compound  symmetry  system  functional  remark  surface energy [J/m2]  expt.
GaPtIr2Mn4 (112)  Imm2, no. 44  -  DFT-r2SCAN  -  1.85  -
Sn5V10Nb8SbH2 (010)  Pmmm, no. 47  -  DFT-PBEsol  -  1.99  -
BiCs3Te3 (210)  P213, no. 198  -  r2SCAN+rVV10  perhaps lowered by a distortion  0.25  -
Ti3Co8ZnSi4  Pm-3m  (221) surface  DFT-r2SCAN  -  2.56  -
GaCuMn2 (102)  P4/mmm, no. 123  -  DFT-r2SCAN  -  1.29  -
Ti2CrN4 (210)  Fd-3m, no. 227  -  DFT-r2SCAN  -  1.45  -
FeLuSi2 (170)  Cmcm, no. 63  -  DFT-r2SCAN  -  1.36  -
Mn7SiO16 (310)  Cmmm, no. 65  -  r2SCAN+U  may be polar  1.49  -
ZrN (11-24)  P63/mmc, no. 194  -  DFT-PBEsol  -  2.09  -
PdMn3 (001)  P-4m2, no. 115  -  DFT-r2SCAN  -  1.76  -
LuCuO3  Pnma  (021) surface  r2SCAN+U  -  1.36  -
TiMnCo4Ge2  I41/amd  (110) surface  DFT-r2SCAN  -  2.15  -
Nb2Ca2O6F (111)  Fd-3m, no. 227  -  DFT-PBEsol  -  0.46  -
half-Heusler CoVSb (100)  -  -  r2SCAN+rVV10  -  1.70  -
AgPd4Ni3 (103)  P4/mmm, no. 123  -  DFT-r2SCAN  -  1.53  -
Nb2FeMnLaCa2BaO12 (100)  Cc, no. 9  -  DFT-r2SCAN  -  0.94  -
Pt3AlO2  P3m1  (01-14) surface  DFT-r2SCAN  -  1.58  -
SnMn3 (111)  Pm-3m, no. 221  -  DFT-r2SCAN  -  1.06  -
CdLi2Ge (100)  F-43m, no. 216  -  r2SCAN+D4  -  0.84  -
Gd2La6O11 (001)  Pm, no. 6  -  DFT-r2SCAN  may be polar  0.69  -
MnFe6Si  Cmmm  (110) surface  DFT-r2SCAN  -  2.42  -
La7Bi2Br6  Fm-3m  (111) surface  DFT-r2SCAN  -  0.49  -
MgBaSbBr (001)  P4/nmm, no. 129  -  DFT-r2SCAN  -  0.35  -
IrTh3O4H4 (104)  P4/mmm, no. 123  -  r2SCAN+rVV10  -  1.05  -
ZnCdS2 (110)  Pna21, no. 33  -  DFT-r2SCAN  -  0.46  -
NiNbSi (20-21)  P-62m, no. 189  NM calculation  DFT-r2SCAN  -  2.35  -
Co3Si5 (20-1)  C2/m, no. 12  NM calculation  DFT-r2SCAN  -  1.68  -
Fe6TeO12  R-3  (0001) surface  DFT-r2SCAN  -  0.77  -
MgAl2O4 spinel  Fd-3m  (100) surface  DFT-r2SCAN  -  1.41  MgAl2O4 (spinel, Fd-3m): mean surface energy 1.8 J/m² (surface enthalpy, derived indirectly, oxide melt solution calorimetry)
VSc3O6 (11-20)  R-3, no. 148  -  DFT-r2SCAN  -  1.53  -
ZnFe4TiSi2 (113)  P4/mmm, no. 123  -  DFT-r2SCAN  -  2.11  -
MgBa2O3 (001)  C2/c, no. 15  -  DFT-r2SCAN  -  0.78  -